First-principles data

PbHfO3 (lead hafnium oxide) (R-3, rhombohedral), (10-11) surface plane, film thickness 13.9 Å by GGA-PBEsol → electron affinity (EA) 2.75 eV